compound, space group, case, functional, remark, result
pristine AlN(10-10), -, "ordered monolayer of the phosphonic acid C6H6F9O3P (R-PO(OH)2 → RPO3H* + H*, R = 1H,1H,2H,2H-perfluorohexyl, H* on a surface anion), 3.24 molecules per nm², 1 per cell", r²SCAN+rVV10 on rev-vdW-DF2 geometries, "this kind of calculation missed its lab check; such changes were mostly too negative; protons moved, so the layer isn't quite the equation's product", "surface-dipole contribution to the work function change on coating (vacuum-level step, no band bending) 2.73 eV"
H loss from adsorbed cyclo[CCHCHCHCH] to give adsorbed cyclo[CCCHCHCH] and adsorbed H on Sc/Si-terminated ScSi(010) (axes ordered c < a < b), -, -, rev-vdW-DF2, this method missed its lab check, "ETS − EIS, with the adsorbed reactant as initial state 1.21 eV"
non-crystalline InGaZnO4, -, "O atom (bonded to 2 Ga and 2 Zn; 3.93 Å from the defect) at interstitial H (charge +1; as a hydroxyl; nearest metals In at 2.5 Å, Zn at 2.5 Å, Zn at 2.5 Å, Ga at 2.8 Å and Zn at 3.1 Å)", HSE06 on r²SCAN geometries, such values missed their lab check; a learned potential made the glass, ¹⁷O QCC (C_Q) 4.16 MHz
amorphous SiO2 with 4.1 F per nm², -, "etch step (*O)2SiF2 + Cl2(g) → (*O)SiClF2 + *OCl (Cl2 breaking the Si-O back bond; once the site has reacted with 1 HF), at a site where one Si atom starts bonded to F at 1.56, F at 1.57, O at 1.60, O at 1.60 Å, 1.45 nm² cell", HSE06-D3(BJ)//r²SCAN+rVV10, "r2SCAN+rVV10 missed its lab check on barriers; a lower path may exist; one patch of a glass that a learned potential made; one site of one small amorphous model; the surface is metastable, as it has a lower form", reaction barrier with respect to the adsorbed reactant 3.60 eV; transition state energy with respect to the separated reactants 3.29 eV; energy barrier for the back reaction 1.95 eV; overall barrier (largest rise from any state to a later one) 3.60 eV
yttrium aluminum garnet (Y3Al5O12), -, "nickel interstitial defect, with the pure elements as reservoirs", DFT-HSE06, a lower state may be missing; a hybrid suits this metal reservoir poorly; not checked against measurements, formation energy with the Fermi level at midgap 3.28 eV; ground-state defect charge for EF − EV = Eg/2 2 e; ΔEf(q = +3) with the Fermi energy at the VBM -3.44 eV; ΔEf(q = +2) with the Fermi energy at the VBM -3.00 eV; ΔEf(q = +1) with the Fermi energy at the VBM 0.20 eV; ΔEf(q = 0) with the Fermi energy at the VBM 4.66 eV
c-boron nitride, -, "complex of boron-site magnesium and boron-site beryllium, charge -1, spin 1/2, about Cs symmetry, nucleus: B with 4 N at 1.49 to 1.58 Å, 1.49 Å from the atom with the most spin, mean of 2 alike", DD-PBE0 on HSE06 geometries, -, isotropic component of the boron-11 hyperfine interaction -19.4 MHz; ¹¹B anisotropic hyperfine constant b (A∥ = a + 2b) 2.29 MHz; e²qQ/h for ¹¹B -0.38 MHz; net spin within the atom's Voronoi cell -0.007 electrons
4H-carborundum, "P6_3mc, hexagonal", "complex of a carbon vacancy and silicon-site germanium, in its lowest form at each charge", DFT-HSE06, not checked against measurements, "CTL (+2/+1) referenced to the valence band edge, cell volume changed hydrostatically by -1.5% 1.659 eV; CTL (+2/+1) referenced to the valence band edge, cell volume changed hydrostatically by +1.5% 1.695 eV; ε(+2/+1) − E_VBM at +2% biaxial (001) strain 1.563 eV; Fermi level above EV at which the stable charge state changes between +2 and +1, for the lowest-energy defect orientation at -1% strain under uniaxial stress along [100] 1.575 eV; Fermi level above EV at which the stable charge state changes between +2 and +1, for the lowest-energy defect orientation at +1% strain under uniaxial stress along [100] 1.644 eV"
*OCHCHCO → *OCCHCO + *H over Rh(100), -, -, harmonic transition-state theory on optB88-vdW//rev-vdW-DF2, the same calculation in rev-vdW-DF2 missed its lab check on barriers, "log10(kf/s⁻¹) at 200 °C 7.2; log10(kf/s⁻¹) at 300 °C 8.3; log10(kf/s⁻¹) at 400 °C 9.2; log10 of the reverse rate coefficient in s⁻¹ per surface site at 300 °C, for unit coverages of the reacting species 7.9; log10 of the reactive sticking probability at 300 °C 0.0"